TiNbO3(PO4) in P21
functional: DFT-r2SCAN
energy of formation: -2.83 eV/atom

Ga2Ge2S5 (100) surface in Pna2_1
functional: DFT-r2SCAN
surface energy: 0.40 J/m2